DFT results

ωB97X-D3(BJ) gives the transition state of the gas-phase ligand exchange SnCl2 + BBr3 → SnBrCl + BBr2Cl (singlet path, step 1 of 2) a B-Cl bond distance (bond that forms during the reaction) of 2.66 angstrom and a Mayer bond order of the new B–Cl bond made by the reaction of 0.26.